Within DFT (r2SCAN), ordered BaZnSi0.5Sn0.5 (space group P-6m2) is found to have a DOS within ~0.4 eV of E_F of 0.314 states/eV per atom.
Within DFT-LDA, a neutral S vacancy (site 1 of 3) in ordered ZrS1.5Te0.5 (space group C2/m) (36-atom cell, from the pure elements) (remark: doubtful: it includes the strain energy of another functional's geometry) is found to have an E_form of 3.34 eV.
Within hybrid DFT (HSE06), Ga6PSb5 (space group Pm) is found to have a DOS within ~0.4 eV of E_F of 0.015 states/eV per atom.
Within mBEEF, ZnTi4N2 (space group Cmcm) is found to have a DOS within ~0.4 eV of E_F of 0.439 states/eV per atom.
A (001) slab of IrPTe (space group P21/c) (9.1 Å film) was studied in DFT (PBEsol), where its work function equals 4.70 eV.
Within DFT (PBEsol), Ga substituting for Al (13-fold site) in Al9Mn3Si (space group P63/mmc) (1 in 18) (remark: doubtful: the moment doesn't fit the electron count, so bands are partly filled on this k-mesh) is found to have a net μ_spin per cell of 5.349 μB and a max. atomic spin moment m_s of 1.066 μB.
The (11-20) surface of SrMgAu2Zn2 (space group P-3m1) (6.7 Å film) was studied in DFT (PBEsol), where its work function equals 3.67 eV.
Within DFT (PBEsol), In substituting for Ga (site 3 of 4) in Al3Ga4AsSb6 (space group Cm) (1 in 12) is found to have a substitutional energy of 0.20 eV.